First-principles data

With r²SCAN + spin-orbit coupling, we obtain for holes in Sr4SnO6 (R-3c) (remark: The holes are so heavy that they may hop rather than move in bands, which the calculation assumes) a maximum PF/τ at 300 K of 13 ×10¹⁰ W/(m K² s), a maximum PF/τ at 600 K of 14 ×10¹⁰ W/(m K² s) and a maximum PF/τ at 900 K of 14 ×10¹⁰ W/(m K² s).